First-principles data

Q: What does r2SCAN-D4//ωB97X-D3(BJ) give for gaseous Mn(OH)(Me-amd)⁻ (quintet, anion of: (N,N'-dimethylacetamidinato)(hydroxo)manganese)?
A: The electronic energy at spin multiplicity 7 referenced to multiplicity 5 is 0.14 eV.